Calculated properties

Formula; Space group; System; Functional; Remark; Formation energy [eV]
hexagonal ZnAuNb4C2; P-6m2, No. 187; Zn_Au (q = 0) defect, relative to the pure elements, supercell of 32 atoms; r2SCAN+SOC; doubtful: it includes the strain energy of another functional's geometry; 0.2
tetragonal ZnMoTa2; P4/mmm, No. 123; V_Zn (q = 0) defect, relative to the pure elements, supercell of 32 atoms; r2SCAN meta-GGA; -; 2.5
Zr2N; P-3m1; neutral H interstitial, 27-atom cell, N-rich; DFT (PBEsol); -; -1.3
Ni5Si3; P63/mcm; neutral Ni vacancy (5-fold site), 32-atom cell, Ni-rich; HSE06 hybrid DFT; doubtful: it includes the strain energy of another functional's geometry; 1.3
tetragonal Bi3O4Br; P4/mmm, No. 123; V_Br (q = 0) defect, relative to the pure elements, supercell of 32 atoms; MACE-MPA-0+D3(BJ) (machine-learned potential); -; 2.8
tetragonal Al6Ni3Pt2Ir; P4mm, No. 99; V_Ni (q = 0) defect (next to 8 Al), relative to the pure elements, supercell of 48 atoms; MACE-MPA-0 (machine-learned potential); -; 1.1
monoclinic ordered In0.125Al0.875P0.75As0.25; Cm, No. 8; As_Al (q = 0) defect (site 4 of 7), relative to the pure elements, supercell of 32 atoms; DFT-LDA; doubtful: it includes the strain energy of another functional's geometry; 2.5
rhombohedral TiBaH4; R-3m, No. 166; V_Ba (q = 0) defect, relative to the pure elements, supercell of 42 atoms; OFR2; doubtful: it includes the strain energy of another functional's geometry; -2.7